{"formula": "SiH4 on α-cristobalite SiO2 (101) with 4.9 OCH3 per square nanometre", "case": "coverage 0.61 per nm², intact", "xc": "RPBE-D3//r2SCAN+rVV10", "remark": "not checked against measurements", "adsorption energy (negative if bound) [eV]": -0.19}